Simulation summary

| Compound | Theory | Remark | per-path rate constant for hopping along the foot of the step at 25 °C [s⁻¹] | per-path rate constant for hopping along the foot of the step at 100 °C [s⁻¹] | per-path rate constant for hopping along the foot of the step at 250 °C [s⁻¹] | per-path rate constant for hopping along the foot of the step at 400 °C [s⁻¹] |
|---|---|---|---|---|---|---|
| Rh/Rh(111), single adatom at an A-type step with alternating Rh and W edge atoms | transition-state theory on PBEsol | the same calculation in r2SCAN+rVV10 missed its lab check on barriers; the added element's arrangement is assumed | 9.6e-08 | 0.00085 | 27 | 8400 |
| isolated Ru atom adsorbed at the B-type ledge of Cu(111) (triangular microfacet geometry) | transition-state theory on r2SCAN+rVV10 | this method missed its lab check on barriers; the adatom is metastable, as it's lower once it enters or rearranges the surface | 19000 | 800000 | 5.8e+07 | 6.3e+08 |